4H-silicon carbide, Mg–O complex (Mg_Si–O_i), 4H polytype, -2 charge state, Si site with 4 C neighbors at 1.88–1.89 Å and C site with 4 Si neighbors at 1.88–1.90 Å / r2SCAN meta-GGA (remark: such values missed their lab check) / initial-state C 1s binding-energy shift from the perfect crystal (one atom 1.6 Å from the defect's centre): -1.20 eV / initial-state C 1s binding-energy shift from the perfect crystal (one atom 2.3 Å from the defect's centre, the lower in value of 2 sorts there): -2.06 eV / initial-state C 1s binding-energy shift from the perfect crystal (one atom 2.3 Å from the defect's centre, the higher in value of 2 sorts there): -1.90 eV / initial-state Si 2p binding-energy shift from the perfect crystal (one atom 2.5 Å from the defect's centre): -0.64 eV / initial-state Si 2p binding-energy shift from the perfect crystal (one atom 2.8 Å from the defect's centre, the 3rd highest in value of 3 sorts there): -1.41 eV / initial-state Si 2p binding-energy shift from the perfect crystal (one atom 2.8 Å from the defect's centre, the 2nd highest in value of 3 sorts there): -1.33 eV